formula	space group	system	functional	remark	result
SiC	F-43m	interstitial F at the C core of the 30° Shockley partial, Burgers vector 1/6⟨112⟩, line along ⟨110⟩, glide plane (111), core structure: glide set, with its core atoms paired along the line, one defect per 12.3 Å of line	r2SCAN	this method missed its lab check in Si	dislocation binding energy for a Fermi level 0.49 eV above the valence band maximum, positive if attractive 3.68 eV; dislocation binding energy for a Fermi level 1.72 eV above the valence band maximum, positive if attractive 4.05 eV
Be/Si co-substituted wurtzite AlN with cation-site fractions of 8.33% Be and 8.33% Si	-	zero stress, single Al40Be4Si4N48 SQS, homogeneous polarization switching via the nonpolar h-BN-like phase	r2SCAN+rVV10	-	average anion displacement relative to the cations 1.161 Å; effective charge of an anion over its travel -2.98 e
amorphous indium gallium zinc oxide with an atomic ratio of In:Ga:Zn = 2:1:3	-	H atom (neighbours Zn at 1.67 Å (which has 4 O), Zn at 1.78 Å (4 O), Zn at 2.18 Å (4 O); nearest O at 2.40 and 2.44 Å) at an O vacancy with one H 2.6 Å away (charge -1; as H on metal; the missing O was bonded to 3 In and 1 Zn; the metals nearest to the vacant site are In at 1.8 Å, Zn at 2.3 Å, In at 2.3 Å, In at 2.6 Å and Zn at 2.8 Å)	LAK on r2SCAN geometries	such values missed their lab check, which had only other elements; a learned potential made the glass; it may ionize in a larger cell; metals trap two of the electrons, and in HSE06 such forms are almost never as stable as charge +1	C_Q(²H) 0.046 MHz; η_Q 0.81
the intermediate in the aqueous cleavage of the B-O bond of B(OH)F-OSi(OH)3 (a cluster model of borosilicate glass) by H2PO4⁻	-	3 further explicit waters, etchant at 1 mol/L, associative path; at this point: adduct	B3LYP-D4/C-PCM	-	length of the B–O bond to the leaving group 1.442 Å